Calculated properties

| Formula | Symmetry | System | experiment | Method | Remark | Result |
|---|---|---|---|---|---|---|
| cubic iron germanide (Fe<sub>13</sub>Ge<sub>3</sub>) | Pm-3m, no. 221 | Al substitutional on Ge (Al<sub>Ge</sub>), 1 in 6 | - | r2SCAN | - | lattice constant a 5.770 Å; mean distance between the dopant and its 8 nearest neighbours 2.520 Å; relative change in volume per atom 0.054 % |
| HfRuFeGa | F-43m | (110) surface, 8.6 Å film | - | r2SCAN | - | surface energy 1.79 J/m2 |
| orthorhombic intermetallic La<sub>4</sub>RuCu<sub>3</sub> | Pmm2, no. 25 | - | - | r2SCAN | - | lattice constant a 4.058 Å; lattice constant b 4.665 Å; cell parameter along the c axis 10.44 Å |
| α-germanium(II) sulfide | - | W substitutional on Ge (W<sub>Ge</sub>), 1 in 16 | undoped GeS (Pnma): band gap = 1.6 eV | rVV10 | doubtful: the moment doesn't fit the electron count, so bands are partly filled on this k-mesh | calculated largest E<sub>g</sub> near the Fermi energy 0.255 eV; calculated E<sub>gap</sub> (HOMO-LUMO) 0.000 eV |
| trigonal InSb<sub>2</sub>Se<sub>3</sub> | P-3m1, no. 164 | neutral Sb vacancy defect (Vac<sub>Sb</sub>) (3-fold site), 48-atom cell | - | HSE06+D3(BJ) | doubtful | total magnetic moment per cell 0.500 μB; maximum local spin moment 0.072 μB |
| tetragonal ordered Ag<sub>2</sub>S<sub>0.5</sub>Se<sub>0.5</sub> | P4mm, no. 99 | Zn substitutional on Ag (Zn<sub>Ag</sub>), 1 in 16 | - | r²SCAN+rVV10 | - | ΔE<sub>sub</sub> 0.58 eV |
| trigonal sodium magnesium copper fluoride (NaMgCuF<sub>6</sub>) | P312, no. 149 | (11-20) surface plane, 7.7 Å film | - | HSE06 | doubtful: the run may have ended in a false, metastable or unconverged electronic or spin state | VBM depth below vacuum 9.74 eV |
| alpha-Sn | Fd-3m | Pb substituting for Sn, 1 in 32 | - | vdW-DF3-opt1 | - | average DOS within approximately ±0.4 eV of the Fermi level 0.107 states/eV per atom |
| gamma-manganese(IV) oxide | C2/m, no. 12 | (001) surface plane, 19.6 Å film | - | r²SCAN+rVV10 | not the ground state | surface energy 1.20 J/m2 |
| orthorhombic intermetallic ScCoSn<sub>4</sub> | Fmmm, no. 69 | - | - | r²SCAN+rVV10 | - | average DOS within approximately ±0.4 eV of the Fermi level 0.477 states/eV per atom |
| orthorhombic tungsten rhodium boride (W<sub>3</sub>RhB<sub>3</sub>) | Cmcm, no. 63 | neutral B vacancy defect (Vac<sub>B</sub>) (next to 1 B), 42-atom cell, from the pure elements | - | HSE06 | doubtful: it includes the strain energy of another functional's geometry | formation enthalpy 1.46 eV |
| Ir3InAl2 | P4/mmm | - | - | PBEsol+D3(BJ)-ATM | doubtful | average DOS within approximately ±0.4 eV of the Fermi level 0.243 states/eV per atom |
| SnSi2Se6 | C2/c | - | - | PBEsol+D3(BJ) | doubtful: it includes the strain energy of another functional's geometry | E<sub>form</sub> -0.24 eV atom⁻¹ |
| TaSn3S6Se2 | Pm | sheet, 1 layer | - | r2SCAN | doubtful | vacuum work function 5.43 eV |
| cubic intermetallic Mn<sub>2</sub>CoAl | F-43m, no. 216 | Ga substitutional on Mn (Ga<sub>Mn</sub>) (next to 4 Co and 4 Mn), 1 in 16 | - | BEEF-vdW | - | ΔE<sub>sub</sub> -0.57 eV |
| tetragonal intermetallic Sc<sub>4</sub>HfRu | P4/mmm, no. 123 | (110) surface plane, 9.0 Å film | - | r2SCAN | - | average DOS within approximately ±0.2 eV of the Fermi level 1.157 states/eV per atom |
| tetragonal intermetallic HfNbSn | I4/mmm, no. 139 | (100) surface plane, 8.0 Å film | - | r²SCAN+SOC | doubtful: it includes the strain energy of another functional's geometry | surface energy 2.06 J/m2 |
| trigonal scandium copper zinc silicide (Sc<sub>3</sub>CuZn<sub>3</sub>Si<sub>2</sub>) | P31m, no. 157 | neutral Sc vacancy defect (Vac<sub>Sc</sub>), 27-atom cell | - | HSE06 | - | average DOS within approximately ±0.4 eV of the Fermi level 0.279 states/eV per atom |
| tetragonal intermetallic Ti<sub>2</sub>Pt<sub>9</sub>In | P4/mmm, no. 123 | - | - | HSE06 | - | average DOS within approximately ±0.4 eV of the Fermi level 0.315 states/eV per atom |
| cubic radium hafnium oxide (RaHfO<sub>3</sub>) | Pm-3m, no. 221 | - | - | HSE06 | - | calculated largest E<sub>g</sub> near the Fermi energy 5.161 eV; calculated E<sub>gap</sub> (HOMO-LUMO) 5.161 eV |
| tetragonal titanium copper hydride (Ti<sub>2</sub>CuH<sub>2</sub>) | I4/mmm, no. 139 | (100) surface plane, 7.8 Å film | - | HSE06 | doubtful: it includes the strain energy of another functional's geometry | surface energy 1.86 J/m2 |
| orthorhombic intermetallic La<sub>3</sub>Ga<sub>3</sub>Al<sub>8</sub> | Immm, no. 71 | Hg substitutional on Ga (Hg<sub>Ga</sub>) (10-fold site), 1 in 9 | - | OFR2 | doubtful: it includes the strain energy of another functional's geometry | ΔE<sub>sub</sub> 0.11 eV |
| monoclinic ordered Sc<sub>0.3</sub>In<sub>0.1</sub>Ga<sub>0.2</sub>Al<sub>0.4</sub>N | C2, no. 5 | - | - | PBEsol | doubtful: it relaxed to a cell whose proportions differ from the given one's by over 8% | E<sub>form</sub> -1.19 eV atom⁻¹ |
| monoclinic magnesium chromium oxide (Mg<sub>2</sub>Cr<sub>2</sub>O<sub>7</sub>) | C2/m, no. 12 | (110) surface plane, 14.8 Å film | - | r²SCAN+rVV10 | - | surface energy 0.77 J/m2 |